Calculated properties

Within r2SCAN+rVV10, the reaction H2 → H* + H* (dissociative adsorption) on Mo(110) with a 0.5 ML p(2×1) O overlayer in threefold hollow sites (1.12 nm² cell) is found to have a transition-state Bader charge of the reacting Mo atom of 0.52 e and a transition-state Bader charge of the reacting O atom of -1.09 e.